GGA-PBE gives ordered Ge0.5Si0.5O2 (F-43m) a conduction-band effective mass of 0.46 m_e.